First-principles data

Compound, Symmetry, System, Theory, Remark, Result, experiment
rubidium tin fluoride RbSnF3, No. 221, -, GGA-PBEsol, -, density 4.244 g/cm³; mean distance to the nearest neighbour 2.531 Å; lattice constant a 4.675 Å; mean distance from the Rb site to its 12 nearest neighbours 3.306 Å, -
ordered Ta0.5Nb0.5P, No. 44, -, GGA-PBE, without LO-TO splitting, highest zone-center phonon frequency 391 cm-1, -
L10 PdPt, -, -, BLYP, -, bulk modulus 162 GPa, -
gallium vanadium telluride GaVTe4, No. 187, -, vdW-DF-cx, doubtful: the cell's symmetry or starting geometry may have kept it from a lower structure, density of states within about 0.2 eV of the Fermi level 0.699 states/eV per atom; spin polarisation near the Fermi level -7.90 %; largest spin moment on one atom 0.818 μB, -
ordered GaP0.5As0.5, No. 115, +1.5% shear strain between [110] and [001], DFT-LDA, -, energy relative to the unstrained cell 0.916 meV/atom; shear stress 0.925 GPa, -
hafnium cobalt iridium silicide HfCoIrSi2, No. 67, -, r2SCAN meta-GGA, -, density of states within about 0.2 eV of the Fermi level 0.342 states/eV per atom; spin polarisation near the Fermi level 4.67 %; largest spin moment on one atom 0.467 μB, -
α-quartz GeO2, No. 154, "+3% biaxial strain in the (0001) plane, other dimensions held", GGA-PBEsol, -, calculated smallest direct gap 3.376 eV, "unstrained GeO2 (hexagonal, quartz type, P3121): band gap 6.6 eV"
hafnium niobium chromium nitride Hf2NbCr2N5, No. 160, -2% biaxial strain in the (0001) plane, DFT-LDA, -, volume 9.6 Å³/atom, -
HfZrNb2Si4, Pmmm, -, GGA-PBE, doubtful: it includes the strain energy of another functional's geometry, formation energy -0.40 eV/atom, -
ordered Hf0.5Zr0.5Sn0.5Ge0.5O4, No. 6, -1.5% uniaxial strain along [001], GLLB-SC, -, mean electron effective mass 0.45 m_e, -
ordered CdSn0.5Ge0.5O3, No. 146, -, MACE-MPA-0 (machine-learned potential), -, lowest optical phonon at the zone centre (negative if imaginary) 78.94 cm⁻¹, -
FeNi3ZnAl3 intermetallic, No. 99, -, GGA-PBE, -, volume 12.0 Å³/atom, -